{"compound": "Cu3GaTe4", "space_group": "I-42m, #121", "method": "r2SCAN+rVV10", "formation enthalpy [eV/atom]": -0.19}
{"compound": "LiAgH2", "space_group": "Cmme, #67", "system": "no spin", "method": "r2SCAN", "atomic volume [Å^3/atom]": 9.4}
{"compound": "Cu2GeSe3(010) surface", "space_group": "Pnma, #62", "method": "r2SCAN", "surface energy γ [J m-2]": 0.17}
{"compound": "HgZn2Be7Te10", "space_group": "P-4m2, #115", "method": "r2SCAN+rVV10", "calculated band gap E_g [eV]": 1.36}
{"compound": "La3Ti2Ge4N11(120) surface", "space_group": "Pc, #7", "method": "r2SCAN", "remark": "may be polar", "surface energy γ [J m-2]": 1.51}
{"compound": "ErCoSi", "space_group": "Pnma, #62", "method": "r2SCAN+DMFT at 600 K with a fixed double counting", "remark": "with mostly assumed scattering", "DMFT power factor in the paramagnetic state at 600 K [μW/(cm K²)]": 0.1, "κ_e(600 K) from paramagnetic DMFT [W/mK]": 12.6}
{"compound": "SrZnO2", "space_group": "P3m1, #156", "method": "r2SCAN", "r2SCAN high-frequency relative permittivity": 3.95}
{"compound": "Al3AsSe3", "space_group": "R3m", "method": "r2SCAN+rVV10", "calculated direct gap E_g^dir [eV]": 1.68}